- CaMgP₂Se₅Te (space group No. 1): MACE-MPA-0+D3(BJ) (machine-learned potential) VRH shear modulus G 12.98 GPa, Hill Young's modulus EH 33.33 GPa, ω_max(Γ) of the simulation cell 456.2 cm-1, mixing energy relative to CaMgP₂Se₆ and CaMgP₂Te₆ in the R3 structure 1.779 meV/atom, Voigt-Reuss-Hill Poisson ratio ν_VRH 0.284
- Cs2SnCl4Br2 (space group I4/mmm): PET-MAD-S 1.6 (machine-learned potential) VRH shear modulus G 6.17 GPa, Hill Young's modulus EH 15.70 GPa, elastic tensor component C11 20.69 GPa, elastic tensor component C12 5.26 GPa, elastic tensor component C13 9.05 GPa, elastic tensor component C33 15.82 GPa
- Mo2Ni (space group I4/mcm), (101) surface, 7.4 Å film: r2SCAN work function φ 4.56 eV
- Al₄Co₂CuNi (space group No. 99), Fe on the Ni site (Fe_Ni), substitution level 1/4: r2SCAN (remark: doubtful) density of electronic states g(E) within roughly 0.4 eV on either side of the Fermi level 0.299 states/eV per atom, spin polarisation near the Fermi level 11.92 %, total spin moment per cell 3.237 μB, maximum site-projected spin moment 1.468 μB
- O₂RbSc(110) surface (space group No. 122), 10.5 Å thick film: LDA (remark: doubtful: it includes the strain energy of another functional's geometry) specific surface energy 1.09 J m⁻²
- MnP-type IrSi (space group Pnma): r2SCAN+D3(BJ) (remark: doubtful: it includes the strain energy of another functional's geometry) formation energy from the elements -0.75 eV per atom [lab value: formation enthalpy = -134 kJ/mol (298 K)]
- FeIn₇P₈ (space group No. 42), short dopant–dopant distance: OFR2 (remark: doubtful: it includes the strain energy of another functional's geometry) E_int of the pair (< 0 for attraction) 0.127 eV
- rutile vanadium dioxide: PBEsol+SOC magnetic moment per atom 0.33 Bohr magnetons per atom